Calculated properties

formula, space group, functional, ΔE_mix vs. P3m1 GaInAsSb and P3m1 GaInPSb [meV atom⁻¹]
Ga2In2AsPSb2, Pm, DFT (PBE), 0.312